First-principles data

| formula | space group | system | theory | remark | result |
|---|---|---|---|---|---|
| amorphous indium gallium zinc oxide with an atomic ratio of In:Ga:Zn = 4:1:1 | - | O atom (neighbours In at 2.04 Å (which has 5 O), In at 2.08 Å (5 O), In at 2.11 Å (5 O)), defect-free, quenched sample 2 | HSE06 ΔSCF on r2SCAN geometries | not checked against measurements; a learned potential made the glass | core-level O 1s binding-energy shift (relative to its element's mean in the defect-free film) -0.20 eV |
| β-Si3N4 (0001) facet functionalized with NH2 at 6.0/nm² and NH at 6.0/nm² | - | O atom (in CH2O; bonded to C, and to Si of the surface; accepting an H bond from N) of reacted HCHO (turned into CH4NO (with NH2 from the slab, on Si)), coverage 0.67 per nm² | r2SCAN ΔSCF on r2SCAN+rVV10 geometries | not checked against measurements; other products may be lower | core-level O 1s binding-energy shift (relative to O bonded to C in gaseous HCHO) -3.87 eV; initial-state part of the O 1s shift (relative to O bonded to C in gaseous HCHO) -1.66 eV; final-state (screening) part of the O 1s shift (relative to O bonded to C in gaseous HCHO) -2.21 eV |
| amorphous In-Zn-O with In:Zn = 2:1 | - | O atom (neighbours Zn at 1.93 Å (which has 4 O), In at 2.18 Å (5 O), In at 2.22 Å (5 O), In at 2.44 Å (6 O); 2.55 Å from the defect) at interstitial H (charge -1; as H on metal; nearest metals In at 1.9 Å, In at 2.1 Å, In at 3.6 Å, In at 3.7 Å and In at 3.8 Å) | LAK ΔSCF on r2SCAN geometries | not checked against measurements; a learned potential made the glass; usually not the lowest form at this charge; without the cell's charged background, about 0.2 eV higher per unit of positive charge | core-level O 1s binding-energy shift (relative to its element's mean in the defect-free film) -0.51 eV |
| rutile tin(IV) oxide | P4_2/mnm | v_O–In_Sn complex, charge +1, atom: O with 2 Sn at 1.99 to 2.12 Å and 1 In at 2.09 Å, 2.1 Å from the defect | r2SCAN ΔSCF | such values missed their lab check | core-level O 1s binding-energy shift (relative to the perfect crystal) 0.51 eV; initial-state part of the O 1s shift (relative to the perfect crystal) 0.63 eV; final-state (screening) part of the O 1s shift (relative to the perfect crystal) -0.12 eV |
| non-crystalline HfO2 carrying 6.7 OH per nm² of surface | - | O atom (in CHO2; bonded to C, and to Hf of the surface; one of 2 alike) of reacted HCOOH (split into CHO2 (on Hf) and H (on O)), coverage 0.84 per nm² | HSE06 ΔSCF on r2SCAN+rVV10 geometries | not checked against measurements; one small patch, and a learned potential made the glass; other products may be lower | core-level O 1s binding-energy shift (relative to O bonded to C in gaseous HCOOH) -2.59 eV |
| Cu2O (red copper oxide) | Pn-3m | v_O–N_O complex, charge -1, atom: O with 4 Cu at 1.84 to 1.95 Å, 3.4 Å from the defect | r2SCAN ΔSCF | such values missed their lab check | core-level O 1s binding-energy shift (relative to the perfect crystal) -0.80 eV; initial-state part of the O 1s shift (relative to the perfect crystal) -0.67 eV; final-state (screening) part of the O 1s shift (relative to the perfect crystal) -0.13 eV |
| model 2 of the SiO2/Si(001) interface | - | O atom (bonded to 2 Si at 1.62 to 1.63 Å with an angle of 139°; 3.3 Å from the defect's centre; 1.6 Å into the amorphous SiO2 from the interface) at a Si dangling bond (backed by three Si, a centre of the Pb family) (charge 0; spin moment 1 μB; 1.3 Å into the Si from the interface) in a stack | PBEsol ΔSCF on HSE06 geometries | atoms' shifts narrowly missed their lab check; one small model of the interface; the mean of any spin-split line | core-level O 1s binding-energy shift (relative to the mean line inside the amorphous SiO2 without the defect) -0.69 eV |
| non-crystalline SiO2 carrying 4.1 OH per nm² of surface | - | O atom (in C4H10AlO; bonded to C and Al; accepting an H bond from O) of reacted AlMe2(OiPr) (split into C4H10AlO (on O) and CH3 (on Si)), coverage 0.69 per nm² | PBEsol ΔSCF on r2SCAN+rVV10 geometries | not checked against measurements; one small patch, and a learned potential made the glass; the surface is metastable, as it has a lower form; other products may be lower | core-level O 1s binding-energy shift (relative to O bonded to C and Al in gaseous AlMe2(OiPr)) 0.61 eV |
| amorphous InGaZnO4 of low density (5.24 g/cm³) | - | O atom (neighbours Ga at 1.93 Å (which has 4 O), Ga at 1.96 Å (4 O), Zn at 2.14 Å (4 O), In at 2.41 Å (5 O); 3.15 Å from the defect) at an O vacancy holding two H (charge 0; as two H on metals; the missing O was bonded to 2 In and 2 Zn; nearest metals Zn at 2.1 Å, In at 2.2 Å, Zn at 2.6 Å, In at 3.2 Å and Ga at 3.4 Å) | LAK ΔSCF on r2SCAN geometries | not checked against measurements; a learned potential made the glass; includes a lasting rearrangement of the glass | core-level O 1s binding-energy shift (relative to its element's mean in the defect-free film) 0.85 eV |
| TaC(001)/m-HfO2(001)/TaC(001) stack | - | O atom (bonded to 4 Hf at 2.07 to 2.36 Å; 5.0 Å into the monoclinic HfO2(001) from the electrode's outer plane) in a stack | LAK ΔSCF on r2SCAN geometries | atoms' shifts narrowly missed their lab check; one small model of the interface; the shift's zero is unsure by a few tenths of an eV | core-level O 1s binding-energy shift (relative to the mean line 3 to 5.5 Å from the metal in the monoclinic HfO2(001)) 0.38 eV |
| monoclinic HfO2(010) slab contacted on both sides by TiN(001) | - | O atom (bonded to 3 Hf at 2.04 to 2.16 Å; 3.1 Å from the defect's centre; 4.4 Å into the monoclinic HfO2(010) from the electrode's outer plane) at N on O's site (2.1 Å into the monoclinic HfO2(010) from the electrode's outer plane) in a stack | r2SCAN ΔSCF | atoms' shifts narrowly missed their lab check; one small model of the interface; the stack has a lower, rebuilt form; includes a wider rearrangement of the stack; atoms move off their sites; the shift's zero is unsure by a few tenths of an eV | core-level O 1s binding-energy shift (relative to the mean line 3 to 5.5 Å from the metal in the monoclinic HfO2(010) without the defect) 0.76 eV |
| β-gallium sesquioxide | C2/m | O_i–O_i complex, charge 0, on the O site with 3 Ga at 1.84 to 1.94 Å, atom: O with 1 O at 1.47 Å and 3 Ga at 1.93 to 2.24 Å, bonded to the defect's own O | r2SCAN ΔSCF | such values missed their lab check | core-level O 1s binding-energy shift (relative to the same site in the perfect crystal) 1.83 eV; core-level O 1s binding-energy shift (relative to the mean over O's sites in the perfect crystal) 1.60 eV; initial-state part of the O 1s shift (relative to the same site in the perfect crystal) 1.80 eV; final-state (screening) part of the O 1s shift (relative to the same site in the perfect crystal) 0.03 eV |